Computed values

Task: estimate the derived from Berry phases under strain for piezoelectricity (r2SCAN+rVV10, with HSE06's ε∞) result for MnGa2Se4 [I-4].
Answer: clamped piezoelectric film sensing FoM 1.5 GV/m